DFT results

Formula & Case & Method & Remark & Result \\
\hline
interstitially incorporated N₂ molecule in amorphous-phase In₂O₃ & mean over sites next to voids & HISS + transition-state theory with r²SCAN prefactors & a learned potential made the glass; not checked against measurements; a lower hop is often missed; one hop doesn't show how mobile it is & log10 of the lowest-barrier hop rate per second for N₂ migration, charge 0, at 100 °C -7.7; log10 of the lowest-barrier hop rate per second for N₂ migration, charge 0, at 250 °C -1.9; log10 of the lowest-barrier hop rate per second for N₂ migration, charge 0, at 400 °C 1.3 \\
H-occupied O vacancy in amorphous In-Sn oxide with In:Sn = 5:1 & average over sites & HISS + transition-state theory with r²SCAN prefactors & a learned potential made the glass; not checked against measurements; in r2SCAN it would probably ionise first at most sites & log10(k/s⁻¹) of the lowest-barrier metal-to-metal H hop at 100 °C, q = +1 -9.4; log10(k/s⁻¹) of the lowest-barrier metal-to-metal H hop at 250 °C, q = +1 -2.9; log10(k/s⁻¹) of the lowest-barrier metal-to-metal H hop at 400 °C, q = +1 0.7 \\
interstitial H in amorphous Sn-Zn oxide (Sn:Zn = 2:1) & mean over sites & HSE06 + transition-state theory with r²SCAN prefactors & a learned potential made the glass; not checked against measurements & base-10 logarithm of the transition-state-theory rate (per second) of the lowest-barrier proton migration step to another O, q = +1, 100 °C 5.7; base-10 logarithm of the transition-state-theory rate (per second) of the lowest-barrier proton migration step to another O, q = +1, 250 °C 7.8; base-10 logarithm of the transition-state-theory rate (per second) of the lowest-barrier proton migration step to another O, q = +1, 400 °C 9.0 \\
amorphous InGaZnO₄ with one O atom replaced by Cl & average over sites & HSE06 + transition-state theory with r²SCAN prefactors & a learned potential made the glass; not checked against measurements; a lower hop is often missed; one hop doesn't show how mobile it is & log10 of the Cl hopping rate in s⁻¹ over the lowest barrier, charge state +1, at 100 °C -10.0; log10 of the Cl hopping rate in s⁻¹ over the lowest barrier, charge state +1, at 250 °C -3.4; log10 of the Cl hopping rate in s⁻¹ over the lowest barrier, charge state +1, at 400 °C 0.3 \\